Calculated properties

Ni2TaAl [P4/mmm] / PBEsol (remark: without LO-TO splitting) / highest-frequency Γ mode without LO–TO splitting: 322 cm^-1